Computed values

Crystal & Space group & Method & Result \\
\hline
AuLa & #63 & r2SCAN & ρ$_{calc}$ 10.06 g/cm³; energy above the convex hull of competing phases -78 meV atom⁻¹; crystal binding energy relative to isolated atoms 4.58 eV atom⁻¹; D(E$_{F}$) 0.63 per eV per atom \\
Al$_{2}$LaZn$_{2}$ & #139 & PBEsol with the coupling to phonons & linear specific heat coefficient 4.89 mJ/(mol K²) \\